First-principles data

Within HSE06, trigonal Cs<sub>2</sub>LiInCl<sub>6</sub> (P-3m1, no. 164) is found to have a calculated E<sub>gap</sub> of 5.1 eV. Within GGA-PBEsol, rocksalt BP is found to have a near-Fermi-level density of states (DOS, window half-width ≈ 0.2 eV) of 0.375 states/eV per atom, an avg. Fermi velocity v<sub>F</sub> of 10.93 10⁵ m/s and an energy difference ΔE with respect to the zincblende phase of 982.8 meV/atom.